Simulation summary

[RPBE on r2SCAN geometries] N5 Ta4 [I4/m, #87], solute Os atoms, rich limits set by the pure elements or spontaneous vacancies, ignoring other compounds (remark: not checked against measurements): equilibrium activation energy of diffusion as an interstitial, from its most stable site (Ta-rich) = 5.58 eV, equilibrium activation energy of diffusion as an interstitial, from its most stable site (N-rich) = 5.81 eV
[PBEsol on r2SCAN geometries] Si1 Ti1 [Pnma, #62], solute Ir atoms, rich limits set by the pure elements or spontaneous vacancies, ignoring other compounds (remark: not checked against measurements): equilibrium activation energy of diffusion as an interstitial, from its most stable site (Ti-rich) = 5.47 eV, equilibrium activation energy of diffusion as an interstitial, from its most stable site (Si-rich) = 4.74 eV
[PBEsol on r2SCAN geometries] Si3 Ti5 [P6₃/mcm, #193], solute Ge atoms, rich limits set by the pure elements or spontaneous vacancies, ignoring other compounds (remark: not checked against measurements): equilibrium activation energy of diffusion as an interstitial, from its most stable site (Ti-rich) = 4.17 eV, equilibrium activation energy of diffusion as an interstitial, from its most stable site (Si-rich) = 2.47 eV
[optB86b-vdW on r2SCAN geometries] N1 V2 [P3̄1m, #162], solute Ta atoms, rich limits set by the pure elements or spontaneous vacancies, ignoring other compounds (remark: not checked against measurements; this route is in doubt): equilibrium activation energy of diffusion as an interstitial, from its most stable site (V-rich) = 6.67 eV, equilibrium activation energy of diffusion as an interstitial, from its most stable site (N-rich) = 8.32 eV
[RPBE on r2SCAN geometries] Si2 Zr1 [Cmcm, #63], solute Re atoms, rich limits set by the pure elements or spontaneous vacancies, ignoring other compounds (remark: not checked against measurements): equilibrium activation energy of diffusion as an interstitial, from its most stable site (Zr-rich) = 3.51 eV, equilibrium activation energy of diffusion as an interstitial, from its most stable site (Si-rich) = 3.51 eV
[RPBE on r2SCAN geometries] C1 Ta2 [P3̄m1, #164], solute Rh atoms, rich limits set by the pure elements or spontaneous vacancies, ignoring other compounds (remark: not checked against measurements): equilibrium activation energy of diffusion as an interstitial, from its most stable site (Ta-rich) = 6.42 eV, equilibrium activation energy of diffusion as an interstitial, from its most stable site (C-rich) = 7.41 eV
[optB86b-vdW on r2SCAN geometries] N1 Nb2 [P3̄1m, #162], solute Os atoms, rich limits set by the pure elements or spontaneous vacancies, ignoring other compounds (remark: not checked against measurements): equilibrium activation energy of diffusion as an interstitial, from its most stable site (Nb-rich) = 4.63 eV, equilibrium activation energy of diffusion as an interstitial, from its most stable site (N-rich) = 6.21 eV
[RPBE on r2SCAN geometries] C1 Zr1 [Fm3̄m, #225], solute W atoms, rich limits set by the pure elements or spontaneous vacancies, ignoring other compounds (remark: not checked against measurements): equilibrium activation energy of diffusion as an interstitial, from its most stable site (Zr-rich) = 8.85 eV, equilibrium activation energy of diffusion as an interstitial, from its most stable site (C-rich) = 9.73 eV
[RPBE on r2SCAN geometries] Ta [P4₂/mnm, #136], solute Mn atoms (remark: the same calculation in r2SCAN missed its lab check): equilibrium activation energy of diffusion as an interstitial, from its most stable site = 3.01 eV
[optB86b-vdW on r2SCAN geometries] Ni3Si [Pm-3m], dissolved Os, rich limits set by the pure elements or spontaneous vacancies, ignoring other compounds (remark: not checked against measurements; this route is in doubt): equilibrium activation energy of diffusion as an interstitial, from its most stable site (Ni-rich) = 4.34 eV, equilibrium activation energy of diffusion as an interstitial, from its most stable site (Si-rich) = 4.88 eV
[RPBE on r2SCAN geometries] Mo3 Si1 [Pm3̄n, #223], solute Na atoms, rich limits set by the pure elements or spontaneous vacancies, ignoring other compounds (remark: not checked against measurements): equilibrium activation energy of diffusion as an interstitial, from its most stable site (Mo-rich) = 6.50 eV, equilibrium activation energy of diffusion as an interstitial, from its most stable site (Si-rich) = 6.91 eV
[r²SCAN] Mo1 N1 [Pnma, #62], solute Au atoms, rich limits set by the pure elements or spontaneous vacancies, ignoring other compounds (remark: not checked against measurements; the perfect host can distort, which makes this less sure; this route is in doubt): equilibrium activation energy of diffusion as an interstitial, from its most stable site (Mo-rich) = 7.80 eV, equilibrium activation energy of diffusion as an interstitial, from its most stable site (N-rich) = 8.83 eV
[PBEsol on r2SCAN geometries] Nb1 Si2 [P6₂22, #180], solute Na atoms, rich limits set by the pure elements or spontaneous vacancies, ignoring other compounds (remark: not checked against measurements): equilibrium activation energy of diffusion as an interstitial, from its most stable site (Nb-rich) = 4.39 eV, equilibrium activation energy of diffusion as an interstitial, from its most stable site (Si-rich) = 4.75 eV
[r²SCAN] Ir1 O2 [P4₂/mnm, #136], solute Re atoms, rich limits set by the pure elements or spontaneous vacancies, ignoring other compounds (remark: not checked against measurements): equilibrium activation energy of diffusion as an interstitial, from its most stable site (Ir-rich) = 6.71 eV, equilibrium activation energy of diffusion as an interstitial, from its most stable site (O-rich) = 9.57 eV
[optB86b-vdW on r2SCAN geometries] Si2 W1 [I4/mmm, #139], solute Pd atoms, rich limits set by the pure elements or spontaneous vacancies, ignoring other compounds (remark: not checked against measurements; may not be converged with the cell's size; this route is in doubt): equilibrium activation energy of diffusion as an interstitial, from its most stable site (W-rich) = 6.05 eV, equilibrium activation energy of diffusion as an interstitial, from its most stable site (Si-rich) = 6.42 eV
[RPBE on r2SCAN geometries] N1 Nb1 [P6̄m2, #187], solute Ir atoms, rich limits set by the pure elements or spontaneous vacancies, ignoring other compounds (remark: not checked against measurements): equilibrium activation energy of diffusion as an interstitial, from its most stable site (Nb-rich) = 8.10 eV, equilibrium activation energy of diffusion as an interstitial, from its most stable site (N-rich) = 10.01 eV
[RPBE on r2SCAN geometries] N1 Ta2 [P3̄1m, #162], solute Cd atoms, rich limits set by the pure elements or spontaneous vacancies, ignoring other compounds (remark: not checked against measurements): equilibrium activation energy of diffusion as an interstitial, from its most stable site (Ta-rich) = 6.81 eV, equilibrium activation energy of diffusion as an interstitial, from its most stable site (N-rich) = 7.99 eV
[RPBE on r2SCAN geometries] N1 V1 [P6̄m2, #187], solute Cr atoms, rich limits set by the pure elements or spontaneous vacancies, ignoring other compounds (remark: not checked against measurements): equilibrium activation energy of diffusion as an interstitial, from its most stable site (V-rich) = 8.44 eV, equilibrium activation energy of diffusion as an interstitial, from its most stable site (N-rich) = 10.38 eV
[PBEsol on r2SCAN geometries] Si2 Ti1 [Fddd, #70], solute Re atoms, rich limits set by the pure elements or spontaneous vacancies, ignoring other compounds (remark: not checked against measurements): equilibrium activation energy of diffusion as an interstitial, from its most stable site (Ti-rich) = 3.69 eV, equilibrium activation energy of diffusion as an interstitial, from its most stable site (Si-rich) = 5.70 eV
[r²SCAN] IrSi [Pnma], dissolved Fe, rich limits set by the pure elements or spontaneous vacancies, ignoring other compounds (remark: not checked against measurements): equilibrium activation energy of diffusion as an interstitial, from its most stable site (Ir-rich) = 2.48 eV, equilibrium activation energy of diffusion as an interstitial, from its most stable site (Si-rich) = 3.94 eV
[RPBE on r2SCAN geometries] C1 Mo2 [Pbcn, #60], solute Cd atoms, rich limits set by the pure elements or spontaneous vacancies, ignoring other compounds (remark: not checked against measurements): equilibrium activation energy of diffusion as an interstitial, from its most stable site (Mo-rich) = 5.32 eV, equilibrium activation energy of diffusion as an interstitial, from its most stable site (C-rich) = 5.59 eV
[r²SCAN] Ni1 Si2 [Fm3̄m, #225], solute Zn atoms, rich limits set by the pure elements or spontaneous vacancies, ignoring other compounds (remark: not checked against measurements): equilibrium activation energy of diffusion as an interstitial, from its most stable site (Ni-rich) = 5.78 eV, equilibrium activation energy of diffusion as an interstitial, from its most stable site (Si-rich) = 5.61 eV
[r²SCAN] C1 Hf1 [Fm3̄m, #225], solute W atoms, rich limits set by the pure elements or spontaneous vacancies, ignoring other compounds (remark: not checked against measurements): equilibrium activation energy of diffusion as an interstitial, from its most stable site (Hf-rich) = 10.07 eV, equilibrium activation energy of diffusion as an interstitial, from its most stable site (C-rich) = 11.52 eV
[RPBE on r2SCAN geometries] Mo1 Si2 [I4/mmm, #139], solute Nb atoms, rich limits set by the pure elements or spontaneous vacancies, ignoring other compounds (remark: not checked against measurements; may not be converged with the cell's size; this route is in doubt): equilibrium activation energy of diffusion as an interstitial, from its most stable site (Mo-rich) = 8.18 eV, equilibrium activation energy of diffusion as an interstitial, from its most stable site (Si-rich) = 9.56 eV
[PBEsol on r2SCAN geometries] Pd2 Si1 [P6̄2m, #189], solute W atoms, rich limits set by the pure elements or spontaneous vacancies, ignoring other compounds (remark: not checked against measurements; a lower, disordered structure isn't counted; this route is in doubt): equilibrium activation energy of diffusion as an interstitial, from its most stable site (Pd-rich) = 3.47 eV, equilibrium activation energy of diffusion as an interstitial, from its most stable site (Si-rich) = 3.67 eV
[optB86b-vdW on r2SCAN geometries] NiSi [Pnma], dissolved Nb, rich limits set by the pure elements or spontaneous vacancies, ignoring other compounds (remark: not checked against measurements; this route is in doubt): equilibrium activation energy of diffusion as an interstitial, from its most stable site (Ni-rich) = 3.96 eV, equilibrium activation energy of diffusion as an interstitial, from its most stable site (Si-rich) = 3.96 eV
[r²SCAN] N1 W1 [Pm3̄m, #221], solute Zr atoms, rich limits set by the pure elements or spontaneous vacancies, ignoring other compounds (remark: not checked against measurements; this route is in doubt): equilibrium activation energy of diffusion as an interstitial, from its most stable site (W-rich) = 6.35 eV, equilibrium activation energy of diffusion as an interstitial, from its most stable site (N-rich) = 7.16 eV